trigonal BaMgZn₂Ga₂ (P-3m1) / r2SCAN+SOC / enthalpy of formation: -0.34 eV/atom
Ge3Si3C2 (Pm) / DFT-r2SCAN / enthalpy of formation: 0.51 eV/atom
tetragonal Sr₃BeN₂O (P4/mmm) / DFT (LDA) (remark: doubtful: it includes the strain energy of another functional's geometry) / enthalpy of formation: -1.65 eV/atom
tetragonal MoOCl₄ (I4) / DFT (LDA) / enthalpy of formation: -1.60 eV/atom; vs observed: MoOCl4 (phase not stated): formation enthalpy = -641.3 kJ/mol (298 K)
Ti4Ni7AgAl4 (P-43m) / DFT-HSE06 / enthalpy of formation: -0.53 eV/atom
Ca3PdIn3Ge2 (P-62m) / PET-OMat-S (machine-learned potential) / enthalpy of formation: -0.61 eV/atom
Sr2HfS4 (Pbam) / DFT-r2SCAN / enthalpy of formation: -2.20 eV/atom
tetragonal Lu₅ScRu₄Al₂ (I4/mmm) / OFR2 (remark: doubtful: it includes the strain energy of another functional's geometry) / enthalpy of formation: -0.48 eV/atom
tetragonal Mg₃Au₂In (P4/mmm) / r2SCAN+D3(BJ)-ATM (remark: doubtful: it includes the strain energy of another functional's geometry) / enthalpy of formation: -0.46 eV/atom
hexagonal Zr₆Ga₂P (P-62m) / N12 / enthalpy of formation: -0.82 eV/atom
monoclinic Au₅Cu₄Ga₂ (C2/m) / DFT-HSE06 (remark: doubtful: it includes the strain energy of another functional's geometry) / enthalpy of formation: -0.12 eV/atom
monoclinic V₂MnBr₆ (C2/m) / rVV10 (remark: not the ground state) / enthalpy of formation: -1.06 eV/atom
tetragonal ordered Sn₀.₈Ge₀.₂Te (I4) / WC (remark: doubtful: it includes the strain energy of another functional's geometry) / enthalpy of formation: -0.23 eV/atom
monoclinic RhCuSe₄ (P2/m) / r2SCAN+SOC (remark: doubtful: it includes the strain energy of another functional's geometry) / enthalpy of formation: -0.34 eV/atom
wurtzite BP / r2SCAN+D4 (remark: doubtful: it includes the strain energy of another functional's geometry) / enthalpy of formation: -0.50 eV/atom; vs observed: BP (cubic, F-43m): formation enthalpy = -115.5 kJ/mol, or -0.5985 eV/atom (298 K)
CuAg3Zn2Si2S8 (P1) / PET-OMat-S+D3(BJ) (machine-learned potential) / enthalpy of formation: -0.56 eV/atom
monoclinic Ti₂Nb₄Ni₉ (Cm) / r2SCAN+rVV10 / enthalpy of formation: -0.17 eV/atom
monoclinic Hf₄VS₈Se₂ (Cm), 2D sheet, 1 layer / HSE06+D3(BJ) (remark: doubtful: it includes the strain energy of another functional's geometry) / enthalpy of formation: -1.50 eV/atom
monoclinic Mg₂TaN₃ (C2/c) / DFT-PBEsol / enthalpy of formation: -1.18 eV/atom
ScZr2Fe (Pnma) / DFT-HSE06 / enthalpy of formation: 0.26 eV/atom
rhombohedral TlAsTe₂ (R3m) / r2SCAN+rVV10 / enthalpy of formation: -0.12 eV/atom
L12 ZrPt₃ / DFT-HSE06 (remark: doubtful: it includes the strain energy of another functional's geometry) / enthalpy of formation: -1.22 eV/atom; vs observed: ZrPt3 (P63/mmc): formation enthalpy = -552 kJ/mol (298 K)
monoclinic Ti₂IrGe₂ (C2/m) / TM (remark: doubtful: it includes the strain energy of another functional's geometry) / enthalpy of formation: -0.67 eV/atom
tetragonal Tl₂MnBr₂Cl₄ (I4/mmm) / DFT (LDA) / enthalpy of formation: -1.06 eV/atom